Simulation summary

Task: estimate the transition-state theory on r²SCAN+rVV10 result for one N2 molecule in bond-switching model of amorphous SiO2 at normal density (diffusion bottleneck of a single cell, in an Si8O8 ring, centered 2.03 Å from the closest atom of the guest-free glass, closest contact d(N–O) = 2.52 Å) (remark: this method missed its lab check on average over such films; the glass is a bond-switching model; the top is approximate, as no saddle converged; uncertain by an order of magnitude or more; this model of silica is too open, and so too permeable).
Answer: log10 of that cell's dilute-gas permeability in mol/(m s Pa) at 25 °C -32.5, log10 of that cell's dilute-gas permeability in mol/(m s Pa) at 200 °C -26.0, log10 of that cell's dilute-gas permeability in mol/(m s Pa) at 400 °C -22.7 and log10 of that cell's dilute-gas permeability in mol/(m s Pa) at 900 °C -19.2